r2SCAN+rVV10 predicts that Sr2Zn2I (P63/mmc) has a calculated density of 4.69 g cm⁻³ and a crystal binding energy relative to isolated atoms of 2.54 eV atom⁻¹.

r²SCAN predicts that Ni₂SrB₂C (I4/mmm, #139) has a calculated density of 5.72 g cm⁻³, a crystal binding energy relative to isolated atoms of 5.46 eV atom⁻¹ and an electronic DOS g(EF) of 0.315 per eV per atom.

r²SCAN predicts that indium fluoride (R-3c, #167) has a calculated density of 4.82 g cm⁻³ and a crystal binding energy relative to isolated atoms of 4.06 eV atom⁻¹. Experimentally, it has a density of 4.39 g/cm³ (hexagonal, 298 K) and a cohesive energy of 4.31 eV per atom (heats of formation).

PBEsol predicts that Zn₂Cu₃Ca (P6/mmm, #191) has a calculated density of 6.53 g cm⁻³ and an electronic DOS g(EF) of 0.35 per eV per atom.

r²SCAN gives Zr14CoNi2Cu17 (P1) a calculated density of 7.76 g cm⁻³, a formation energy ΔEcp relative to the most competing phases of 9 meV/atom, a crystal binding energy relative to isolated atoms of 4.92 eV atom⁻¹ and an electronic DOS g(EF) of 0.72 per eV per atom.

r²SCAN predicts that AlTh₄P₃ (Pm-3m, #221) has a calculated density of 8.27 g cm⁻³, a crystal binding energy relative to isolated atoms of 5.98 eV atom⁻¹ and an electronic DOS g(EF) of 0.573 per eV per atom.

r²SCAN predicts that zinc-blende CuCl (F-43m) has a calculated density of 4.28 g cm⁻³, a formation energy ΔEcp relative to the most competing phases of 53 meV/atom and a crystal binding energy relative to isolated atoms of 3.15 eV atom⁻¹. In the lab, it shows a density of 4.14 g/cm³ (γ, zincblende) and a cohesive energy of 142.7 kcal/mol.

r2SCAN+rVV10 gives CdBaTe₂ (I4/mcm, #140) a calculated density of 6.33 g cm⁻³, a formation energy ΔEcp relative to the most competing phases of 26 meV/atom and a crystal binding energy relative to isolated atoms of 3.44 eV atom⁻¹.

r²SCAN predicts that Sc₃SiS₂ (Immm, #71) has a calculated density of 3.36 g cm⁻³, a formation energy ΔEcp relative to the most competing phases of 9 meV/atom and an electronic DOS g(EF) of 0.29 per eV per atom.

vdW-DF3-opt2 gives MgInCl3 (R-3) a calculated density of 2.98 g cm⁻³ and a formation energy ΔEcp relative to the most competing phases of 47 meV/atom.

PBEsol predicts that K₄Li₃Be₃BF₁₆ (R3c, #161) has a calculated density of 2.08 g cm⁻³.

r²SCAN gives SrLuMoH7 (P3m1) a calculated density of 5.72 g cm⁻³, a formation energy ΔEcp relative to the most competing phases of 98 meV/atom and a crystal binding energy relative to isolated atoms of 3.18 eV atom⁻¹.

r²SCAN gives SnCdAu (F-43m, #216) a calculated density of 10.11 g cm⁻³, a formation energy ΔEcp relative to the most competing phases of -43 meV/atom, a crystal binding energy relative to isolated atoms of 2.78 eV atom⁻¹ and an electronic DOS g(EF) of 0.29 per eV per atom.

rev-vdW-DF2 predicts that TlCdK (P4/nmm, #129) has a calculated density of 5.74 g cm⁻³ and an electronic DOS g(EF) of 0.702 per eV per atom.

r2SCAN+rVV10 predicts that CuBO2 (R-3m) has a calculated density of 5.92 g cm⁻³, a formation energy ΔEcp relative to the most competing phases of 684 meV/atom and a crystal binding energy relative to isolated atoms of 5.21 eV atom⁻¹.

r²SCAN predicts that Nb₂CS MAX phase has a calculated density of 6.91 g cm⁻³, a formation energy ΔEcp relative to the most competing phases of 16 meV/atom, a crystal binding energy relative to isolated atoms of 6.80 eV atom⁻¹ and an electronic DOS g(EF) of 0.44 per eV per atom.

r2SCAN+rVV10 predicts that AlNa₂O₂ (R-3m, #166) has a calculated density of 2.81 g cm⁻³, a formation energy ΔEcp relative to the most competing phases of 133 meV/atom, a crystal binding energy relative to isolated atoms of 4.48 eV atom⁻¹ and an electronic DOS g(EF) of 0.07 per eV per atom.

r²SCAN predicts that TaBiSr₂O₆ (P2₁/c, #14) has a calculated density of 7.47 g cm⁻³, a formation energy ΔEcp relative to the most competing phases of 31 meV/atom and a crystal binding energy relative to isolated atoms of 5.86 eV atom⁻¹.

r²SCAN gives Sn₃Rh₂ (P-3m1, #164) a calculated density of 9.53 g cm⁻³, a formation energy ΔEcp relative to the most competing phases of 74 meV/atom, a crystal binding energy relative to isolated atoms of 4.50 eV atom⁻¹ and an electronic DOS g(EF) of 0.43 per eV per atom.

r²SCAN predicts that BeTaB (P6₃/mmc, #194) has a calculated density of 11.26 g cm⁻³, a formation energy ΔEcp relative to the most competing phases of 18 meV/atom, a crystal binding energy relative to isolated atoms of 6.69 eV atom⁻¹ and an electronic DOS g(EF) of 0.08 per eV per atom.

r²SCAN predicts that lanthanum oxyselenide (P-3m1, #164) has a calculated density of 6.20 g cm⁻³, a formation energy ΔEcp relative to the most competing phases of -117 meV/atom and a crystal binding energy relative to isolated atoms of 6.61 eV atom⁻¹.

r2SCAN+rVV10 gives PbPtF8 (C2) a calculated density of 7.26 g cm⁻³, a formation energy ΔEcp relative to the most competing phases of 28 meV/atom and a crystal binding energy relative to isolated atoms of 3.39 eV atom⁻¹.

r2SCAN+rVV10 predicts that CuCa₂LiSb₄ (P-4m2, #115) has a calculated density of 5.49 g cm⁻³, a formation energy ΔEcp relative to the most competing phases of 64 meV/atom and an electronic DOS g(EF) of 0.44 per eV per atom.

r²SCAN predicts that Li₆O₄ (C2/m, #12) has a calculated density of 2.11 g cm⁻³, a formation energy ΔEcp relative to the most competing phases of 21 meV/atom and a crystal binding energy relative to isolated atoms of 3.86 eV atom⁻¹.